Simulation summary

r2SCAN meta-GGA gives GaAs (space group F-43m) doped with 6.9×10²⁰ cm⁻³ Hf occupying 3.12% of the Ga sublattice (neutral dopants on a regular lattice, r2SCAN cell of the dopant-free crystal) (remark: not checked against measurements; rough, as the carriers share unlike valleys) a calculated change in Eg due only to the lattice strain from the dopants of -0.074 eV. r2SCAN meta-GGA predicts that GaSb (F-43m) at 6.25% Ge occupancy of the Sb site (1.1×10²¹ Ge atoms per cm³) (periodic dopants (q = 0), undoped r2SCAN+rVV10 cell) (remark: not checked against measurements) has a calculated change in Eg due only to the lattice strain from the dopants of 0.108 eV.